Simulation summary

dissociation of adsorbed Ru(C2H5) into Ru* and C2H5* on Ru(0001) by rev-vdW-DF2 → transition-state Ru–C bond length for the bond being broken 2.61 Å, rigid-slab imaginary frequency at the first-order saddle point, given as a positive number 123 cm^-1, q_Bader(ads) at the TS -0.23 e, zero-point energy contribution to the forward activation barrier -0.04 eV